Compound	Symmetry	System	Method	Result	measured
alpha-molybdenum monoboride	-	(001) plane strained biaxially by -2.4%	DFT-LDA	unit cell dimension a 3.016 Å; c 17.12 Å; mass density 9.106 g/cm3; avg. NN distance rNN 2.036 Å; d_min(B–first shell) 1.819 Å; d_max from B to its first coordination shell 1.819 Å	unstrained MoB (α, MoB type, I41/amd): a = 3.11, c = 16.97 Å; unstrained MoB (α, tetragonal, I41/amd): density 8.77 g/cm³
YGa2N3	Cm	at 7.5 GPa	GGA-PBEsol	unit cell dimension a 11.94 Å; unit-cell edge length b 3.338 Å; c 7.929 Å; mass density 5.889 g/cm3; avg. NN distance rNN 1.960 Å; d_min(Ga–first shell) 1.880 Å	-
ZrO2	P42/nmc	+1% uniaxial strain along [001]	GGA-PBE	unit cell dimension a 3.608 Å; c 5.319 Å; mass density 5.912 g/cm3; avg. NN distance rNN 2.068 Å; d_min(O–first shell) 2.068 Å; d_max from O to its first coordination shell 2.068 Å	unstrained ZrO2 (tetragonal, P42/nmc): a = 5.11 Å (face-centred fluorite-type cell), density 6.1 g/cm³ (high-temperature form)
orthorhombic ordered MgS0.25Se0.25Te0.5	Amm2	-	GGA-PBEsol	unit cell dimension a 8.650 Å; unit-cell edge length b 8.659 Å; c 12.17 Å; mass density 3.377 g/cm3; avg. NN distance rNN 2.579 Å	-